Calculated properties

* K₃LaTb₂S₆ [C2/m]: DFT-HSE06 (remark: doubtful: it includes the strain energy of another functional's geometry) excess enthalpy over a mechanical mixture of R3̄m KTbS₂ and R3̄m KLaS₂ 4.622 meV atom⁻¹